Simulation summary

Pb<sub>5</sub>S<sub>4</sub>Se (R-3m, #166), uniaxial strain ∥ [1-100]: +0.8% by GGA-PBE => strain energy per atom 0.316 meV per atom, tension-positive uniaxial stress 0.482 GPa